(2×1) Si(100) with H on every dimer atom, one each, etch step (*O)2(*SiH)SiH + HCl(g) → (*O)2SiHCl + *SiH2 (HCl breaking the Si-Si dimer bond; O inserted in two of its back bonds), 1.18 nm² cell by r2SCAN+rVV10 -> r(Si-Cl) at the TS, bond formed 2.76 angstrom, r(Si-H) at the TS, bond formed 1.76 angstrom, chlorine-hydrogen distance in the transition-state geometry, for the bond that breaks 1.74 angstrom, Si-Si distance at the transition state, a bond that the reaction breaks 2.81 angstrom, lower bound for the TS imaginary mode (magnitude) 690 cm⁻¹
β-Si3N4(0001) with 6.0 NH2 and 6.0 NH per nm², etch step (*N)SiF3 + HCl(g) + H2O(g) → *NH + H2O(g) + SiClF3(g) (HCl breaking the last Si-N back bond, with H2O as the proton's relay; once the site has reacted with 2 HF; the site also has a dative bond), 1.50 nm² cell by r2SCAN+rVV10 (remark: other bonds change too; the reference surface relaxed to a lower form; the saddle covers only a later part of the step) -> r(Si-Cl) at the TS, bond formed 4.32 angstrom, r(O-H) at the TS, bond formed 1.09 angstrom, r(N-H) at the TS, bond formed 1.54 angstrom, chlorine-hydrogen distance in the transition-state geometry, for the bond that breaks 1.72 angstrom, oxygen-hydrogen distance in the transition-state geometry, for the bond that breaks 1.10 angstrom, silicon-nitrogen distance in the transition-state geometry, for the bond that breaks 1.82 angstrom
a-SiO2 with 4.1 Si-CH3 groups/nm², etch step (*O)3Si(CH3) + HCl(g) → (*O)3SiCl + CH4(g) (HCl replacing CH3), at the Si that starts bonded to O at 1.62, O at 1.64, O at 1.67 and C at 1.85 Å, whose 1.85 Å bond breaks, 1.45 nm² cell by r2SCAN+rVV10 (remark: one patch of a glass that a learned potential made; one site of one small amorphous model) -> Si-Cl distance at the transition state (a bond that the reaction forms) 2.64 Å, C-H distance at the transition state (a bond that the reaction forms) 1.27 Å, chlorine–hydrogen separation in the transition state for the bond that breaks 1.73 angstrom, silicon–carbon separation in the transition state for the bond that breaks 2.17 angstrom, lower-bound value of the transition structure's imaginary frequency 554 cm⁻¹
clean Ru(0001), reaction Si(nPr)Cl3 → SiC3H7Cl* + Cl* + Cl* (in which further bonds part too; Si(nPr)Cl3 = trichloro(propyl)silane), 1.01 nm² cell by r2SCAN+rVV10 -> Si–Cl separation at the saddle point for the bond that breaks 2.14 angstrom, minimum possible magnitude of the transition state's imaginary frequency 145 cm⁻¹, ΔZPE‡ relative to the separated reactants -0.06 eV